DFT results

Q: What does GLLB-SC give for MgHCl (No. 194) (biaxially strained by +2.25% in the (11-20) plane)?
A: The directionally averaged hole effective mass (harmonic mean) is 1.051 m_e.

Task: estimate the HLE17 result for Zn2STe (No. 122).
Answer: directionally averaged hole effective mass (harmonic mean) 0.459 m_e

Task: estimate the PBEsol+SOC result for K2ZrF6 (No. 189) (remark: doubtful).
Answer: directionally averaged hole effective mass (harmonic mean) 7.692 m_e

Task: estimate the GGA-PBEsol result for Ga5AlAs2Sb4 (No. 5) (remark: doubtful: the gap is so narrow that the bands may be inverted).
Answer: directionally averaged hole effective mass (harmonic mean) 0.047 m_e

Q: What does PBEsol+D3(BJ) give for C6H2Cl2O4 (No. 14) (3 GPa)?
A: The directionally averaged hole effective mass (harmonic mean) is 1.795 m_e.

Q: What does GGA-PBEsol give for K2Se5 (No. 12) (2 GPa) (remark: doubtful: the gap is so narrow that the bands may be inverted)?
A: The directionally averaged hole effective mass (harmonic mean) is 0.340 m_e.

Q: What does rev-vdW-DF2 give for CH3Cl (No. 14) (4 GPa)?
A: The directionally averaged hole effective mass (harmonic mean) is 2.025 m_e.

Q: What does r2SCAN+D3(BJ) give for CSe2 (No. 136) (remark: doubtful)?
A: The directionally averaged hole effective mass (harmonic mean) is 1.776 m_e.

Q: What does GGA-PBEsol give for La3YLu2O9 (No. 156) (biaxially strained by -2% in the (10-10) plane) (remark: doubtful)?
A: The directionally averaged hole effective mass (harmonic mean) is 3.953 m_e.

Q: What does r2SCAN+D3(BJ) give for BiNS2F6 (No. 65) (strained +0.75% in shear between [100] and [010]) (remark: doubtful)?
A: The directionally averaged hole effective mass (harmonic mean) is 1.195 m_e.

Q: What does optB88-vdW give for CsRb2PO4 (No. 121) (remark: doubtful)?
A: The directionally averaged hole effective mass (harmonic mean) is 4.199 m_e.

Task: estimate the r2SCAN+rVV10 result for ZnMn2TiO6 (No. 146) (biaxially strained by +1.5% in the (0001) plane) (remark: doubtful).
Answer: directionally averaged hole effective mass (harmonic mean) 3.168 m_e

Task: estimate the TASK result for TiSnPtS6 (No. 146).
Answer: directionally averaged hole effective mass (harmonic mean) 1.227 m_e

Task: estimate the r2SCAN+D3(BJ) result for C8H7PO2 (No. 4) (remark: doubtful).
Answer: directionally averaged hole effective mass (harmonic mean) 9.216 m_e

Q: What does vdW-DF2 give for HfZr2S2Se4 (No. 156)?
A: The directionally averaged hole effective mass (harmonic mean) is 0.299 m_e, the Hill shear modulus is 18.14 GPa, the aggregate Young's modulus Y (VRH) is 45.25 GPa, the elastic stiffness coefficient c11 is 106.1 GPa and the elastic stiffness coefficient c12 is 22.52 GPa.

Q: What does r²SCAN give for Zn3InGaSe6 (No. 146)?
A: The directionally averaged hole effective mass (harmonic mean) is 0.404 m_e.

Task: estimate the rVV10 result for C9H3Cl2NO2S (C2/c) (at 4.5 GPa) (remark: doubtful).
Answer: directionally averaged hole effective mass (harmonic mean) 3.642 m_e

Q: What does r²SCAN give for K2NiF4-type Rb2ZnF4 (I4/mmm)?
A: The directionally averaged hole effective mass (harmonic mean) is 1.271 m_e.

Task: estimate the r²SCAN result for Ag2CdZn3Ga2S8 (P1) (at 2 GPa).
Answer: directionally averaged hole effective mass (harmonic mean) 0.569 m_e

Task: estimate the r²SCAN result for ZnSnO3 (No. 127).
Answer: directionally averaged hole effective mass (harmonic mean) 1.574 m_e and median optical transition energy 7.640 eV

Task: estimate the mBEEF result for LiAcFeH6 (No. 156) (remark: doubtful).
Answer: directionally averaged hole effective mass (harmonic mean) 8.321 m_e

Task: estimate the GGA-PBEsol result for Al8P2As4BiSb (No. 121) (with the lattice vectors of Ga8P2As4BiSb) (remark: doubtful).
Answer: directionally averaged hole effective mass (harmonic mean) 0.356 m_e

Task: estimate the GLLB-SC result for Ga5Al3Te3Se5 (No. 156).
Answer: directionally averaged hole effective mass (harmonic mean) 0.294 m_e

Q: What does r²SCAN give for K4Ag3AuZr2S8 (C2) (-0.8% uniaxial strain along [001]) (remark: doubtful)?
A: The directionally averaged hole effective mass (harmonic mean) is 0.801 m_e.

Task: estimate the DFT-LDA result for C10H10Cl2CdN6O2 (No. 2) (remark: doubtful).
Answer: directionally averaged hole effective mass (harmonic mean) 2.363 m_e

Q: What does GGA-PBEsol give for BaSrPBr (No. 160) (remark: doubtful)?
A: The directionally averaged hole effective mass (harmonic mean) is 0.782 m_e.

Q: What does r²SCAN give for LaYAl2O6 (No. 44) (under uniaxial strain of -0.8% in the [100] direction) (remark: doubtful)?
A: The directionally averaged hole effective mass (harmonic mean) is 1.039 m_e.

Q: What does GGA-PBEsol give for SnSe (No. 87) ((001) plane strained biaxially by +1.6%, remaining dimensions unchanged)?
A: The directionally averaged hole effective mass (harmonic mean) is 0.470 m_e, the strain energy per atom is 1.488 meV/atom and the average in-plane normal stress (+ tensile, − compressive) is 0.475 GPa.
In experiments on unstrained SnSe (orthorhombic, distorted NaCl, Pnma), the hole mass is 0.15 m_e.

Task: estimate the GLLB-SC result for a sheet of GeBiSbTe4.
Answer: directionally averaged hole effective mass (harmonic mean) 0.547 m_e

Q: What does r²SCAN give for BaMg2Si2O7 (C2/c)?
A: The directionally averaged hole effective mass (harmonic mean) is 5.522 m_e.

Q: What does rev-vdW-DF2 give for ZrPtS4 (No. 10) ((100) plane strained biaxially by +2%, remaining dimensions unchanged)?
A: The directionally averaged hole effective mass (harmonic mean) is 0.623 m_e, the strain energy per atom is 7.123 meV/atom and the average in-plane normal stress (+ tensile, − compressive) is 2.841 GPa.

Task: estimate the PBEsol+D3(BJ) result for CF4 (C2/c) (remark: doubtful).
Answer: directionally averaged hole effective mass (harmonic mean) 8.352 m_e